Calculated properties

## Al₃NP₂ (Imm2)
MACE-MPA-0 (machine-learned potential) results
average volume per atom: 16.7 Å3/atom

## AlCuRh₂ (P4/mmm)
MACE-MPA-0 (machine-learned potential) results
average volume per atom: 13.4 Å3/atom

## Sc₂ZnZr₃ (P4/mmm)
r²SCAN results
average volume per atom: 22.0 Å3/atom

## CdTe₈Zn₇ (P3m1)
r²SCAN results
average volume per atom: 29.4 Å3/atom